DFT results

Cs2ZnRu(CN)6 in Fm-3m, no. 225; r2SCAN; EFG Vzz (Cs): 0.00 ×10²¹ V/m²; EFG Vzz (Zn): 0.00 ×10²¹ V/m²; EFG Vzz (Ru): 0.00 ×10²¹ V/m²; EFG Vzz (C): -6.07 ×10²¹ V/m²; electric field gradient asymmetry η at the carbon nucleus: 0.00; EFG Vzz (N): -5.85 ×10²¹ V/m²